crystal & system & functional & remark & adsorption energy (negative if bound) [eV] \\
\hline
TiCl$_{4}$ on a Si$_{0.5}$Ge$_{0.5}$(100) slab with Si-bound OH and Ge-bound H on each dimer, on alternating sides of the row & adsorbed as the whole molecule, 0.82 per square nanometre & HSE06-D3//r2SCAN+rVV10 & not checked against measurements; one random arrangement of the alloy & -1.02 \\